First-principles data

formula	symmetry	case	method	remark	result	experiment
Zr₂AlN MAX phase	-	-	isotropic Eliashberg theory in r²SCAN	-	isotropic Migdal–Eliashberg critical temperature 0.3 K	-
half-Heusler TaRuSb	-	-	r2SCAN meta-GGA	-	atomic volume 19.4 Å³ per atom	-
Si₃Te₄	R3̄m	-	r²SCAN+D4	-	calculated band gap 0.00 eV	-
ordered ZnSe₀.₂S₀.₈	I4̄m2	-	r²SCAN+rVV10	-	formation energy -0.94 eV atom⁻¹	-
columbite-type MgV2O6	Pbcn	-	AMSET without the carriers' screening of phonons (r²SCAN's bands fitted to HSE06's, with spin-orbit coupling)	-	n-type carrier mobility at 900 K computed with AMSET 0.0 cm2/V·s; AMSET power factor at 900 K and optimal electron doping 1.1 μW/(cm K²); S (AMSET, ne = 10¹⁹ cm⁻³, T = 900 K) -628 μV/K; peak dimensionless figure of merit for electron carriers at 900 K with an assumed phonon thermal conductivity κph 0.10; AMSET electron mobility along the second-best axis at 900 K 0.0 cm2/V·s; inverse electron lifetime due to polar phonons in the impurity-free crystal at 900 K 936.9 per ps	-
Cu₂CdSiSe₄	P4̄2m	-	r2SCAN meta-GGA	-	high-frequency dielectric constant ε∞ (r2SCAN) 8.76	-
Y₅P₄Se	Immm	-	r2SCAN meta-GGA	-	electron-phonon resistivity at 300 K along the direction of highest conductivity 14.55 μΩ cm	-
La₃RhO₆	P2₁/c	-	HSE06 hybrid DFT	-	atomic volume 14.6 Å³ per atom	-
Sc₄P₃Se	Cmmm	-	phonons alone in r²SCAN, at 300 K	-	electron mean free path λ at 300 K (r2SCAN, with any SOC correction) 15.7 nm; r2SCAN electron-phonon resistivity at 300 K, SOC-corrected where applicable 14.41 μΩ cm	-
Al₅Sb₃Te₃	Cm	-	r2SCAN meta-GGA	-	total magnetic moment per atom 0.00 μB/atom	-
MoRuBe	Pnma	-	r²SCAN+rVV10	-	formation energy -0.15 eV atom⁻¹	-
Zr₂N₂Se	P6₃/mmc	-	r2SCAN meta-GGA	-	D_calc 6.27 g/cm3; energy above the convex hull of competing phases -155 meV per atom; cohesive energy 6.59 eV atom⁻¹	-
KDySe₄(110) surface	P4/nbm	-	r²SCAN+rVV10	-	surface energy per unit area 0.52 J m-2	-
Ba₃Si₆O₁₂N₂	P3̄	-	HSE06 hybrid DFT	-	calculated band gap 6.34 eV	optical gap = 5.25 eV (powder, Tauc plot with exponent 1/2, diffuse reflectance)
ZnAl2Te4	I-4	-	Boltzmann equation in r²SCAN	-	Wigner coherence term as a fraction of the total lattice thermal conductivity at 300 K (r2SCAN, Boltzmann transport) 1.00 %; anisotropy factor κ_lat(max)/κ_lat(min) at T = 300 K from the BTE with the r2SCAN meta-GGA 1.09; minimum over directions of the r2SCAN lattice thermal conductivity (LTC) at 300 K 6.00 W/mK; r2SCAN Boltzmann-equation mean phonon linewidth relative to frequency at 300 K 0.70 %; isotropic average of the lattice thermal conductivity tensor at 300 K (Boltzmann transport, r2SCAN meta-GGA) 6.19 W/mK	-
β-bismuth oxide(110) surface	-	-	r2SCAN meta-GGA	-	surface energy per unit area 0.40 J m-2	-
CaRh₆B₄	P6/mmm	-	r2SCAN meta-GGA	-	shear modulus 93.7 GPa; E-modulus 243 GPa	-
Mg14ZnBi	P-6m2	-	r2SCAN meta-GGA	-	formation energy -0.01 eV atom⁻¹	-
ordered MgTe₀.₈S₀.₂	I4̄	temperature: 600, bands: hse06, carriers: electrons, doping: 19	perturbation theory (r²SCAN)	-	clamped-ion permittivity ε∞ used for AMSET transport calculations 4.8	-
chalcopyrite MgSnAs₂	-	temperature: 300, grain: 20, mass of: As, mass: 121.8	Boltzmann equation in r²SCAN+rVV10, with As's mass set to 121.8	-	average lattice thermal conductivity at 300 K (BTE, r2SCAN) with the atomic mass of one element changed 13.69 W/mK; r2SCAN Boltzmann-transport lattice thermal conductivity κl along the best-conducting direction at 300 K after mass substitution on one element 14.36 W/mK; κ_lat along the lowest-conductivity axis (T = 300 K, BTE, r²SCAN, mass of one atomic species changed) 13.35 W/mK; ratio of maximum to minimum directional lattice thermal conductivity at 300 K from the Boltzmann transport equation with r2SCAN and an altered atomic mass for one element 1.08; isotopically pure average lattice thermal conductivity at 300 K (r2SCAN, BTE, one element's mass changed) 13.88 W/mK; average phonon linewidth-to-frequency ratio at 300 K from the r2SCAN Boltzmann transport equation with the mass of one element modified 0.76 %	-
Pr₂SbO₂	I4/mmm	-	r2SCAN meta-GGA	-	D_calc 6.45 g/cm3; energy above the convex hull of competing phases -34 meV per atom; N(EF) 0.16 per eV per atom	-
CuMgInTe₃(201) surface	C222₁	-	r2SCAN meta-GGA	-	surface energy per unit area 0.42 J m-2	-
Na₂MnGeO₄	Pc	-	HSE06, on the structure from r²SCAN	-	electronic dielectric constant 2.75	-
LaB₂C₂(001) surface	P4/mbm	-	DFT (PBEsol)	-	surface energy per unit area 1.55 J m-2	-
MnGa₂O₄ (manganese gallate)	Fd3̄m	-	r²SCAN+U	without scattering by spins	a-axis lattice thermal conductivity κ_lat at 300 K (r2SCAN+U, phonon BTE) 16.05 W/mK; b-axis κL at 300 K from the phonon BTE with r2SCAN+U 16.05 W/mK; κph ∥ c (300 K, BTE, r2SCAN with Hubbard U) 16.05 W/mK; lattice thermal conductivity along the most conductive direction at 300 K (BTE, r2SCAN+U) 16.05 W/mK; κl,avg (300 K, isotopically pure, BTE, r²SCAN+U) 16.18 W/mK	-
AuScO2	P63/mmc	-	r2SCAN meta-GGA	-	D_calc 8.24 g/cm3; energy above the convex hull of competing phases 17 meV per atom; cohesive energy 5.71 eV atom⁻¹	-
Sc₄Ga₂O	Fd3̄m	-	r2SCAN meta-GGA	-	max. atomic moment 0.26 μB; saturation magnetic polarisation Js 0.17 T; magnitude of the spin polarisation P at the Fermi energy 18 %; energy advantage of parallel spin alignment over the best alternative arrangement 10 meV per magnetic atom	-
CsPO₂S	P1̄	-	r²SCAN+rVV10	-	D_calc 3.34 g/cm3; energy above the convex hull of competing phases 15 meV per atom; cohesive energy 4.54 eV atom⁻¹	-
Ti6AuIn	Pm-3	(111) surface	DFT (PBEsol)	-	surface energy per unit area 2.22 J m-2	-
Y₈C₃N	R3̄m	-	r²SCAN+rVV10	-	D_calc 4.72 g/cm3; energy above the convex hull of competing phases 12 meV per atom; cohesive energy 5.87 eV atom⁻¹; N(EF) 0.49 per eV per atom	-
Ti₃CSe	Cmcm	-	r2SCAN meta-GGA	-	atomic volume 13.8 Å³ per atom	-
Ba₂Ga₃Sn(011) surface	Fmmm	-	r2SCAN meta-GGA	-	surface energy per unit area 0.78 J m-2	-